According to GGA-PBEsol, the band of the bend of CH bonded to two C and Hf (mixed with the C-C stretch of CH bonded to two C and Hf; the highest in wavenumber of 7 such; 2 modes per cell) at the reacting site after the step O-H* + Hf(MeCp)2Me(OMe) → O-Hf(MeCp)Me(OMe)* + MeCpH on SiO₂(101) (α-cristobalite, 4.9 single silanols/nm²) (slab model with a cell area of 1.6 nm²) (remark: not checked against measurements; the product may have lower forms) has an IR intensity per cell with the field normal to the surface of 0.6 km/mol.